DFT results

Calculations on a C atom (in C11H19O2; bonded to O and 2 C; one of 2 alike) of reacted 2,2,6,6-tetramethyl-3,5-heptanedione (enol) (split into C11H19O2 (on Hf) and H (on O)) on hydroxylated ($\bar{1}$11) surface of monoclinic HfO$_2$ with 2.3 terminal and 2.3 bridging OH groups per nm² (surface coverage 0.57 nm⁻²) with r²SCAN on r²SCAN+rVV10 geometries (remark: other products may be lower) yield a Q$_{Bader}$ of C (ground state) of 0.74 e, a QTAIM charge of C in the presence of the core hole, including the hole's charge of -0.37 e, a gain in QTAIM electron population of the adsorbate due to the core hole (exaggerates the charge transfer) of 0.17 and a peak-to-peak variation of the initial-state carbon 1s shift among like atoms of 0.14 eV.
With r²SCAN on r²SCAN+rVV10 geometries, we obtain for a C atom (bonded to 3 H and C; one of 2 alike) of intact adsorbed ZnEt2 on distorted cubic TaN(100) without adsorbates (surface coverage 0.65 nm⁻²) (remark: the thin slab distorts; the surface is metastable, as it has a lower form) a Q$_{Bader}$ of C (ground state) of 0.03 e, a QTAIM charge of C in the presence of the core hole, including the hole's charge of -1.11 e, a gain in QTAIM electron population of the adsorbate due to the core hole (exaggerates the charge transfer) of 0.45 and a peak-to-peak variation of the initial-state carbon 1s shift among like atoms of 0.06 eV.